First-principles data

| compound | system | method | remark | distance between the palladium solute and its closest ruthenium neighbor [Å] | distance between the palladium solute and its closest silicon neighbor [Å] | distance between the palladium solute and its closest nitrogen neighbor [Å] | Q_Bader(Pd solute) [e] | Pd solute Voronoi volume [Å³] |
|---|---|---|---|---|---|---|---|---|
| Pd at the coincidence interface of Ru(0001) with β-Si₃N₄(0001) | most stable site, one solute atom per 1.58 nm², matched at 25:3 surface cells, rotated by 30°, Si3N4 strained by 2.6% and 2.6% | r2SCAN | an idealized interface, with no sites tried inside the Si3N4 | 2.65 | 2.78 | 2.93 | -0.19 | 15.5 |